Computed values

formula	symmetry	method	result
Sc5S6	C2/m	DFT-r2SCAN	clean-limit London penetration depth (r2SCAN, with any spin-orbit correction) 55 nm; coherence length ξ of the defect-free superconductor from r2SCAN, with any correction for spin-orbit interaction 1806 nm; λ⟨ω²⟩ (r2SCAN, with any SOC correction) 277 meV²; logarithmically averaged phonon energy ħω_log 24.2 meV
Sc2ZrN3	Immm	DFT-r2SCAN	clean-limit London penetration depth (r2SCAN, with any spin-orbit correction) 41 nm; coherence length ξ of the defect-free superconductor from r2SCAN, with any correction for spin-orbit interaction 3729 nm; λ⟨ω²⟩ (r2SCAN, with any SOC correction) 891 meV²; Allen-Dynes logarithmic average frequency ω_ln (r2SCAN, any SOC correction included) 44.9 meV
Nd2Zn15Ge2	R-3m	DFT-r2SCAN	clean-limit London penetration depth (r2SCAN, with any spin-orbit correction) 56 nm; coherence length ξ of the defect-free superconductor from r2SCAN, with any correction for spin-orbit interaction 2563 nm; λ⟨ω²⟩ (r2SCAN, with any SOC correction) 82 meV²; logarithmically averaged phonon energy ħω_log 12.1 meV
Sc2Si3	Fdd2	DFT-r2SCAN	clean-limit London penetration depth (r2SCAN, with any spin-orbit correction) 79 nm; coherence length ξ of the defect-free superconductor from r2SCAN, with any correction for spin-orbit interaction 2317 nm; λ⟨ω²⟩ (r2SCAN, with any SOC correction) 295 meV²; logarithmically averaged phonon energy ħω_log 24.5 meV